## hydrolysis of the Zr–O bond in the ZrO2 cluster model Zr(OH)F2-OZr(OH)3 by H2O in aqueous solution, hydrolyzed in pure water, 3 more waters included explicitly
PBE0-D3(BJ)/SMD//B3LYP-D4 results
remark: this method missed its lab check; includes the metal's uptake of water; the metal may hold too few waters; forms with a further bridge, which can be much lower, were left out
complexation free energy at 25 °C (reactant complex minus separated reactants): -76.3 kJ/mol
G(TS) − ΣG(isolated reactants) for Zr–O bond cleavage at 25 °C: -30.6 kJ/mol
relative free energy of the product complex (PC) at 25 °C, with the sum of the isolated reactants set to zero: -48.0 kJ/mol

## HF2⁻ attack, with NH4⁺, on the Si-Si bond of Si(OH)F-Si in water, at an edge site of a ten-atom Si cluster capped with H that models a Si(100) surface, 3 more waters included explicitly, 1 mol dm⁻³ etchant with its components already associated, proceeds associatively
ωB97M-V/SMD//B3LYP-D4 results
remark: this method missed its lab check
complexation free energy at 25 °C (reactant complex minus separated reactants): 17.2 kJ/mol
G(TS1) − ΣG(isolated reactants) at 25 °C (Si–F bond formation and 2 H transfers): 33.6 kJ/mol
relative free energy ΔG of the adduct IM1 at 25 °C (separated reactants taken as zero): 10.8 kJ/mol
Gibbs free energy ΔG at 25 °C of the second transition state, in which the Si–Si bond breaks, referenced to infinitely separated reactants: 42.0 kJ/mol
G(INT2) − G(separated reactants) at 25 °C (bond broken, new group on the center): 33.8 kJ/mol
relative free energy of the product complex (PC) at 25 °C, with the sum of the isolated reactants set to zero: -115.4 kJ/mol

## the aqueous oxidation of the Si-H bond of Si(SiH3)2(OH)-H (a cluster model of silicon) by peracetic acid with HF, 3 further explicit waters, etchant at 1 mol/L, its parts already together, multistep oxidation
ωB97M-V/SMD//B3LYP-D4 results
remark: this method missed its lab check
complexation free energy at 25 °C (reactant complex minus separated reactants): 15.2 kJ/mol
relative free energy ΔG of the adduct IM1 at 25 °C (separated reactants taken as zero): 57.9 kJ/mol
free energy at 25 °C of the second activated complex (4 hydrogen transfers) relative to the sum of the individual reactant free energies: 62.2 kJ/mol
Gibbs free energy change from the separated reactants to the second intermediate, an adduct, at 25 °C: 35.2 kJ/mol
Gibbs energy of the third transition state relative to the separated reactants (H-O forms, Si-H breaks, O-O breaks and 3 H transfers, 25 °C): 107.7 kJ/mol
relative free energy of the product complex (PC) at 25 °C, with the sum of the isolated reactants set to zero: -436.5 kJ/mol

## HCl-mediated Ge–O bond scission in the SiGe model cluster GeH(SiH3)2-OH in water, 3 more waters included explicitly, 1 mol dm⁻³ etchant with its components already associated, proceeds associatively
r2SCAN-D4/SMD//B3LYP-D4 results
remark: this method missed its lab check
complexation free energy at 25 °C (reactant complex minus separated reactants): 11.8 kJ/mol
G(TS1) − ΣG(isolated reactants) at 25 °C (Ge–Cl bond formation and 2 H transfers): 17.6 kJ/mol
G(adduct intermediate) − G(separated reactants) at 25 °C: -4.1 kJ/mol
relative free energy of the product complex (PC) at 25 °C, with the sum of the isolated reactants set to zero: -4.6 kJ/mol

## reaction SiF3-OGa(OH)2(H2O) + H2O (aqueous Si–O cleavage, Ga silicate cluster model), neat H₂O, associative path, 3 added explicit H₂O
r2SCAN-D4/SMD//B3LYP-D4 results
remark: this method missed its lab check; includes the metal's uptake of water; the metal may hold too few waters; forms with a further bridge, which can be much lower, were left out
complexation free energy at 25 °C (reactant complex minus separated reactants): -27.2 kJ/mol
ΔG at 25 °C from the separated reactants to the first transition state (Si–O bond formation with hydrogen transfer): 0.0 kJ/mol
relative free energy ΔG of the adduct IM1 at 25 °C (separated reactants taken as zero): -17.2 kJ/mol
Gibbs free energy change from the isolated reactants to the second transition state (hydrogen transfer) at 25 °C: -3.1 kJ/mol
Gibbs free energy change from the separated reactants to the second intermediate, an adduct, at 25 °C: -15.3 kJ/mol
free energy at 25 °C of the third activated complex (cleavage of the Si-O bond) with the separated reactants taken as zero: 10.6 kJ/mol

## Al-Sb hydrolysis step in acidic wet etching of AlSb (modeled by the AlCl2(H2O)-SbH2 cluster) with aqueous H3O⁺, 1 M etchant, +3 explicit H2O, hydrolytic cleavage
PBE0-D3(BJ)/SMD//B3LYP-D4 results
remark: this method missed its lab check; includes the metal's uptake of water; the metal may hold too few waters
complexation free energy at 25 °C (reactant complex minus separated reactants): 15.2 kJ/mol
Gibbs free energy of the TS relative to separated reactants, Al-Sb cleavage with H transfer, at 25 °C: 44.7 kJ/mol
relative free energy of the product complex (PC) at 25 °C, with the sum of the isolated reactants set to zero: -67.5 kJ/mol

## Ga–N bond cleavage in Ga(OH)F(H2O)-NHGa(OH)2(H2O) (a cluster model of GaN) by OH⁻ in aqueous solution, 1 M etchant, +3 explicit H2O, hydrolytic cleavage
r2SCAN-D4/SMD//B3LYP-D4 results
remark: this method missed its lab check; includes the metal's uptake of water; the metal may hold too few waters; forms with a further bridge, which can be much lower, were left out
complexation free energy at 25 °C (reactant complex minus separated reactants): -52.6 kJ/mol
G(TS) − ΣG(isolated reactants) for Ga–N bond cleavage at 25 °C: -0.6 kJ/mol
relative free energy of the product complex (PC) at 25 °C, with the sum of the isolated reactants set to zero: -64.8 kJ/mol

## aqueous oxidation of the Ge-Si bond of GeH2-Si on an edge of a ten-atom cage cut from silicon and capped with H, as on a (100) face, with Si elsewhere (a cluster model of SiGe) by peracetic acid, explicit solvation by 3 extra waters, 1 molar etchant, oxidation in more than one elementary step
r2SCAN-D4/SMD//B3LYP-D4 results
remark: this method missed its lab check
complexation free energy at 25 °C (reactant complex minus separated reactants): 25.3 kJ/mol
activation free energy from the separated reactants to the first transition state (Si–O bond formation) at 25 °C: 91.8 kJ/mol
G(intermediate) − G(separated reactants) with the bond still intact at 25 °C: 89.0 kJ/mol
Gibbs energy of the second transition state relative to the separated reactants (Ge-O forms, Ge-Si breaks, O-O breaks and H transfer, 25 °C): 81.2 kJ/mol
relative free energy of the product complex (PC) at 25 °C, with the sum of the isolated reactants set to zero: -362.5 kJ/mol

## Zr–O bond cleavage in Zr(OH)F2-OZr(OH)3 (a cluster model of ZrO2) by HF together with H3O⁺ in aqueous solution, microsolvated by 3 additional H2O, c(preassociated etchant) = 1 mol/L, entering ligand first adds to the metal center
ωB97M-V/C-PCM//B3LYP-D4 results
remark: this method missed its lab check; includes the metal's uptake of water; the metal may hold too few waters; forms with a further bridge, which can be much lower, were left out
complexation free energy at 25 °C (reactant complex minus separated reactants): -180.8 kJ/mol
activation free energy from the separated reactants to the first transition state (Zr–F bond formation) at 25 °C: -170.2 kJ/mol
Gibbs energy change at 25 °C from the separated reactants to the first intermediate (bond uncleaved, metal bearing a new group other than water): -229.3 kJ/mol
free energy at 25 °C of the second activated complex (2 hydrogen transfers) relative to the sum of the individual reactant free energies: -182.8 kJ/mol
G(INT2) − G(separated reactants) at 25 °C (bond intact, new non-aqua ligand on the metal): -232.5 kJ/mol
free energy at 25 °C of the third activated complex (cleavage of the Zr-O bond) with the separated reactants taken as zero: -184.3 kJ/mol

## Ga-N hydrolysis step in acidic wet etching of GaN (modeled by the GaCl2(H2O)-NH2 cluster) with aqueous H3O⁺, 1 M etchant, +3 explicit H2O, hydrolytic cleavage
ωB97M-V/C-PCM//B3LYP-D4 results
remark: this method missed its lab check; includes the metal's uptake of water; the metal may hold too few waters
complexation free energy at 25 °C (reactant complex minus separated reactants): -0.5 kJ/mol

## aqueous oxidation of the Si-Si bond of SiH(OSiH3)(SiH3)-SiH3 (a cluster model of silicon's native oxide) by peracetic acid with HF, stepwise oxidation mechanism, with 3 additional explicit waters, etchant as a preformed complex at 1 M
ωB97M-V/C-PCM//B3LYP-D4 results
remark: this method missed its lab check
complexation free energy at 25 °C (reactant complex minus separated reactants): 32.5 kJ/mol
G(TS1) − ΣG(isolated reactants) at 25 °C (Si–O bond formation and 3 H transfers): 93.9 kJ/mol
G(adduct intermediate) − G(separated reactants) at 25 °C: 87.3 kJ/mol
G(TS2) − G(separated reactants) for Si–O bond making, Si–Si and O–O bond breaking and H transfer at 25 °C: 100.1 kJ/mol
relative free energy of the product complex (PC) at 25 °C, with the sum of the isolated reactants set to zero: -504.9 kJ/mol

## reaction in which HF2⁻, accompanied by NH4⁺, splits the Si–N bond of the silicon nitride model fragment Si(NHSiH3)(OH)2-NHSiH3 in an aqueous medium, 3 more waters included explicitly, 1 mol dm⁻³ etchant with its components already associated, proceeds associatively
PBE0-D3(BJ)/SMD//B3LYP-D4 results
remark: this method missed its lab check
complexation free energy at 25 °C (reactant complex minus separated reactants): 12.1 kJ/mol
activation free energy from the separated reactants to the first transition state (Si–F bond formation) at 25 °C: 50.9 kJ/mol
relative free energy ΔG of the adduct IM1 at 25 °C (separated reactants taken as zero): 34.2 kJ/mol
Gibbs free energy change from the isolated reactants to the second transition state (hydrogen transfer) at 25 °C: 43.0 kJ/mol
Gibbs free energy change from the separated reactants to the second intermediate, an adduct, at 25 °C: 2.7 kJ/mol
free energy at 25 °C of the third activated complex (cleavage of the Si-N bond) with the separated reactants taken as zero: 12.2 kJ/mol